{"compound": "amorphous SiO₂ with 4.1 OH/nm²", "system": "band of the Si-Cl stretch of Cl bonded to Si (mixed with the skeletal bend at SiH bonded to Cl and two O; one mode per cell) at the reacting site after the step O-SiHCl2* + H2O → O-SiHCl(OH)* + HCl (earlier: SiHCl3 binds at O-H and loses Cl as HCl), slab model with a cell area of 1.5 nm²", "method": "r²SCAN+rVV10", "remark": "one small patch, and a learned potential made the glass; the product may have lower forms; less sure, as it couples to atoms that were held", "contribution of the assigned motion to the band [%]": 68}
{"compound": "clean Si(111)-2×2 with adatoms", "system": "band of the wag of SiH2 bonded to C and Si (mixed with the rock of CH3 bonded to Si; Si-C stretch of CH3 bonded to Si; one mode per cell) at the reacting site after the step SiH3CH3(g) → SiH2CH3* + H* (at an adatom and the nearest rest atom (bare Si and bare Si)), slab model with a cell area of 1.5 nm²", "method": "r²SCAN+rVV10", "remark": "the product may have lower forms", "contribution of the assigned motion to the band [%]": 41}
{"compound": "amorphous Al₂O₃ with 7.2 OH/nm²", "system": "band of the bend of OH bonded to Al (mixed with the Al-O stretch of OH bonded to Al; the higher in wavenumber of 2 such; 2 modes per cell), slab model with a cell area of 1.1 nm²", "method": "r²SCAN+rVV10", "remark": "one small patch, and a learned potential made the glass", "contribution of the assigned motion to the band [%]": 48}
{"compound": "bare β-Si3N4(0001)", "system": "band of the rock of CH3 bonded to C (mixed with the rock of CH2 bonded to C and N; the 4th highest in wavenumber of 4 such; one mode per cell) at the reacting site after the step Hf(NEtMe)4 → Hf(NEtMe)3* + NEtMe*, 1.5 nm² cell", "method": "r²SCAN+rVV10", "remark": "the product may have lower forms", "contribution of the assigned motion to the band [%]": 47}
{"compound": "OH-covered monoclinic HfO₂(1̄11) (2.3 terminal OH nm⁻², 2.3 bridging OH nm⁻²)", "system": "band of the skeletal bend at C bonded to two C and N (mixed with the skeletal bend at CH bonded to two C; the 2nd highest in wavenumber of 4 such; one mode per cell) at the reacting site after the step OH* + aniline → NHPh* + H2O, slab model with a cell area of 1.3 nm²", "method": "r²SCAN+rVV10", "remark": "the product may have lower forms", "contribution of the assigned motion to the band [%]": 36}
{"compound": "hydroxylated cubic bixbyite In₂O₃(111) at a bridging OH coverage of 3.4 per nm²", "system": "band of the skeletal bend at Mo bonded to Cl and three O (mixed with the skeletal bend at In bonded to six O; 3 modes per cell) at the reacting site after the step O-H* + MoO2Cl2 → O-MoO2Cl* + HCl, slab model with a cell area of 1.8 nm²", "method": "r²SCAN+rVV10", "remark": "the product may have lower forms", "contribution of the assigned motion to the band [%]": 55}
{"compound": "H–Ge(100)(2×1) with one Ge–H bond per dimer atom", "system": "band of the torsion of CH3 bonded to N (4 modes per cell) at the reacting site after the step Ge-H* + Hf(NEtMe)4 → Ge-Hf(NEtMe)3* + HNEtMe, slab model with a cell area of 1.3 nm²", "method": "r²SCAN+rVV10", "remark": "the product may have lower forms", "contribution of the assigned motion to the band [%]": 63}
{"compound": "(101̄0) face of AlN whose topmost Al atoms each carry one NH₂ and whose topmost N atoms each carry one H", "system": "band of the rock of NH2 bonded to Al (the higher in wavenumber of 2 such; one mode per cell) at the reacting site after the step N-H* + Hf(NMe2)4 → N-Hf(NMe2)3* + HNMe2, slab model with a cell area of 0.9 nm²", "method": "r²SCAN+rVV10", "remark": "noisy force constants; the product may have lower forms; less sure, as it couples to atoms that were held", "contribution of the assigned motion to the band [%]": 71}